hexagonal NaIBr2 (P6_3/mmc, #194) / HISS / calculated energy gap 2.85 eV
rhombohedral Ga5N2PAs2 (R3m, #160), lattice fixed to that of Al5N2PAs2 / DFT (r2SCAN) / calculated energy gap 0.00 eV
Pt2Au (I4/mmm), on the lattice of Pt2Pd / hybrid DFT (HSE06) / calculated energy gap 0.00 eV
Ti6ZnSn2 (P-62m) / hybrid DFT (HSE06) / calculated energy gap 0.00 eV
fluorite-type cobalt disilicide, under biaxial strain of -1% in the (111) plane / DFT-LDA / calculated energy gap 0.00 eV
Hg2Zn4TeSSe4 (C2) / evGW@r²SCAN / calculated energy gap 1.40 eV
LiNbO3-type ZnGeO3 (R3c) / DFT-LDA / calculated energy gap 1.82 eV
monoclinic InGaSe2I2 (Cm, #8), under biaxial strain of -0.75% in the (010) plane / HISS / calculated energy gap 2.40 eV
tetragonal BaGa2Te4 (P4/nbm, #125) / hybrid DFT (HSE06) / calculated energy gap 1.27 eV
tetragonal Al2AsSb (P-4m2, #115), under biaxial strain of +1.2% in the (001) plane / r²SCANh / calculated energy gap 1.50 eV
orthorhombic SnGe2N4 (Imma, #74), under biaxial strain of +1.5% in the (010) plane / r²SCANh / calculated energy gap 1.80 eV
tetragonal YAgS2 (P-42_1m, #113) / hybrid DFT (HSE06) / calculated energy gap 2.23 eV
Pb2ZnO2Br2 (C2/m), on the lattice of Pb2ZnO2I2 / LDA+U / calculated energy gap 2.34 eV
rock-salt RaSe (Fm-3m) / DFT (r2SCAN) / calculated energy gap 2.62 eV
tetragonal CaScTaAu2 (I-4m2, #119) / hybrid DFT (HSE06) / calculated energy gap 0.00 eV
trigonal Nb4S5Se3 (P3m1, #156) / HSE06+D3(BJ) / calculated energy gap 0.00 eV
orthorhombic GaAlB2P4 (Amm2, #38), lattice fixed to that of GaAlB2As4 / DFT (PBEsol) / calculated energy gap 0.83 eV
BaSrMgMoO6 (F-43m), at 20 GPa / DFT (r2SCAN) / calculated energy gap 2.60 eV
orthorhombic Cd4SnS3Se2 (Imm2, #44), lattice fixed to that of Pb4SnS3Se2 / hybrid DFT (HSE06) (remark: doubtful) / calculated energy gap 0.73 eV
monoclinic KH2N (P2_1/m, #11) / hybrid DFT (HSE06) / calculated energy gap 3.58 eV
orthorhombic VGa (Cmcm, #63), lattice fixed to that of TaGa / PBEsol+SOC / calculated energy gap 0.00 eV [expt.: unstrained VGa (phase not stated): band gap 0 eV (a metal, no gap)]
orthorhombic Na2GeBrCl3 (Amm2, #38) / hybrid DFT (HSE06) / calculated energy gap 3.89 eV
trigonal Zr2Pt2Se7Te (P3m1, #156), uniaxial [1-100] strain of +0.5% / r²SCAN+D3(BJ) / calculated energy gap 0.00 eV
rhombohedral In6GaSb7 (R3m, #160) / DFT (r2SCAN) / calculated energy gap 0.00 eV
LiGaC (F-43m), on the lattice of LiAlC / SCAN / calculated energy gap 1.28 eV
AcSCl (F-43m), -1% biaxial strain in the (111) plane / hybrid DFT (HSE06) / calculated energy gap 4.76 eV
orthorhombic lanthanum gallium oxide (Pnma, #62) / hybrid DFT (HSE06) / calculated energy gap 5.50 eV [expt.: band gap 4.4 eV (orthorhombic perovskite)]
rhombohedral LuScSe2 (R-3m, #166) / HISS / calculated energy gap 0.00 eV
tetragonal CdZn3Te4 (P-4m2, #115), under biaxial strain of +0.8% in the (001) plane / hybrid DFT (HSE06) / calculated energy gap 1.97 eV
orthorhombic Mg3ZnS2Te2 (Pmm2, #25) / hybrid DFT (HSE06) / calculated energy gap 2.68 eV
orthorhombic Ca4PdPtAu2P4 (Imm2, #44) / rev-vdW-DF2 / calculated energy gap 0.00 eV
cubic PtCu2 (Fm-3m, #225), lattice fixed to that of PtAl2 / HSE12s / calculated energy gap 0.00 eV